First-principles data

[r2SCAN meta-GGA] gallium(III) antimonide, migration of the fluorine interstitial, path: the lowest for long-range travel, charge -1 (remark: it may have changed its form; not checked against measurements): activation energy for migration in the most favorable orientation, (001) biaxial strain of +2% = 0.577 eV